{"formula": "RuMn₅", "sg": "Cmmm", "xc": "vdW-DF", "remark": "doubtful: it includes the strain energy of another functional's geometry", "heat of formation [eV per atom]": 0.1}